Calculated properties

HSE06 gives Mg₂TiGa [P4/mmm] an electronic DOS in a window of about ±0.4 eV centered on the Fermi energy of 0.430 states/eV per atom. PBEsol gives Mg at the Ag position (Mg_Ag) (13-fold site) in Ag₂Cu₃ [P4/nmm] (1/16 substitution) an electronic DOS in a window of about ±0.4 eV centered on the Fermi energy of 0.295 states/eV per atom. r2SCAN gives Pt substituting for Ti (site 3 of 4) in TiVO3 [P1] (1 in 8) (remark: not the ground state) an electronic DOS in a window of about ±0.4 eV centered on the Fermi energy of 0.298 states/eV per atom, a spin polarisation near the Fermi level of 54.52 % and a maximum atom-resolved spin moment of 1.956 μB. r2SCAN+rVV10 gives CuCoNiS₄ [Imma] an electronic DOS in a window of about ±0.4 eV centered on the Fermi energy of 0.347 states/eV per atom. r2SCAN gives MgTa₃Fe₈ [P3m1] an electronic DOS in a window of about ±0.4 eV centered on the Fermi energy of 0.715 states/eV per atom, a spin polarisation near the Fermi level of 4.15 % and a maximum atom-resolved spin moment of 2.212 μB. vdW-DF3-opt1 predicts that Pt3Ag [R-3m] has an electronic DOS in a window of about ±0.4 eV centered on the Fermi energy of 0.836 states/eV per atom. r2SCAN predicts that a neutral Co-on-Mn antisite in MnCo4In [F-43m] (24-atom cell) has an electronic DOS in a window of about ±0.4 eV centered on the Fermi energy of 0.886 states/eV per atom, a spin polarisation near the Fermi level of -62.54 %, a total spin magnetic moment of the cell of 41.76 μB and a maximum atom-resolved spin moment of 3.843 μB. optB88-vdW predicts that a neutral Zn-on-Sb antisite (Zn_Sb) in SrZn₃Sb₃ [R-3] (28-site supercell) has an electronic DOS in a window of about ±0.4 eV centered on the Fermi energy of 0.261 states/eV per atom. r2SCAN+SOC gives Ba₂PtPdGa₆ [R-3m] an electronic DOS in a window of about ±0.4 eV centered on the Fermi energy of 0.262 states/eV per atom. r2SCAN predicts that a neutral O interstitial defect (Oᵢ) in SrAg₅ [F-43m] (24-site supercell) has an electronic DOS in a window of about ±0.4 eV centered on the Fermi energy of 0.330 states/eV per atom. HSE06 gives Ni substituting for Pt in MgScPtCu [F-43m] (1 in 8) an electronic DOS in a window of about ±0.4 eV centered on the Fermi energy of 0.477 states/eV per atom. PBEsol predicts that Ta₂Mo [P4/mmm] has an electronic DOS in a window of about ±0.4 eV centered on the Fermi energy of 0.928 states/eV per atom, a VRH shear modulus G of 71.07 GPa, an E_VRH of 193.3 GPa, a c11 of 350.9 GPa, a c12 of 167.1 GPa and a c13 of 172.5 GPa.